First-principles data

Crystal	Symmetry	Theory	Shear modulus [GPa]	Young's modulus [GPa]
AgAuZn2	Fm-3m	r2SCAN	27	75
TaPt2Cu	Pmmn	r2SCAN	93	249
trigonal LiEuCu<sub>2</sub>Ge<sub>2</sub>	P-3m1, No. 164	r2SCAN	43	107
orthorhombic ZrFeIr	Imma, No. 74	r2SCAN	90	235
orthorhombic NbCuAl	Amm2, No. 38	r2SCAN	101	253
orthorhombic AuLa3N	Pnma, No. 62	r2SCAN+rVV10	28	75
cubic V<sub>6</sub>SnSi	Pm-3, No. 200	r2SCAN	71	190
Mg2InSbN4	Pc	r2SCAN+rVV10	63	163